First-principles data

DFT (PBEsol) gives O at the Σ75 (3 -4 0)/(2 -11 10) 52.2° asymmetric GB in CsCl-type NiAl (lowest arrangement found, 4.88 solute atoms per nm²) (remark: not checked against measurements; the solute changed the boundary's structure; a lower structure may exist) an average segregation energy per solute atom relative to the most stable site in bulk NiAl (negative if bound) of -2.76 eV.